Computed values

| Compound | Case | Theory | Remark | Result |
|---|---|---|---|---|
| (101)-oriented α-cristobalite SiO2 with a single-silanol surface concentration of 4.9 × 10¹⁴ cm⁻² | N atom (in C6H19N3OTa; bonded to 2 C and Ta; N-C 1.45 to 1.46 Å, N-Ta 2.00 Å) of the adsorbed product of the step O-Ta(NMe2)4* + H2O → O-Ta(NMe2)3(OH)* + HNMe2 (earlier: Ta(NMe2)5 binds at O-H and loses NMe2 as HNMe2), adsorbed at a surface density of 0.61 × 10¹⁴ per cm² | r2SCAN ΔSCF on r2SCAN+rVV10 geometries | not checked against measurements; the product may have lower forms | nitrogen 1s core-level binding-energy shift relative to N bonded to 2 C and Ta in gaseous Ta[N(CH3)2]5, mean of 5 atoms of this kind 0.72 eV; initial-state contribution to the N 1s core-level binding-energy shift relative to N bonded to 2 C and Ta in gaseous Ta(NMe2)5, averaged over 5 such atoms 1.23 eV; screening part of the nitrogen 1s chemical shift, ref. N bound to 2 C and Ta in gaseous PDMAT, averaged over 5 such atoms -0.51 eV |
| pristine (10-10)-oriented slab of wurtzite-phase ZnO | N atom (in C6H14N; bonded to 2 C, and to 2 Zn of the surface) of the adsorbed product of the step SiH3* → SiH2* + H* (earlier: SiH3(NiPr2) dissociates at its bond to NiPr2), adsorbed at a surface density of 0.75 × 10¹⁴ per cm² | HSE06 ΔSCF on r2SCAN+rVV10 geometries | not checked against measurements; the product may have lower forms | N 1s binding energy shift relative to N bonded to 2 C and Si in gas-phase SiH3(NiPr2) -1.09 eV |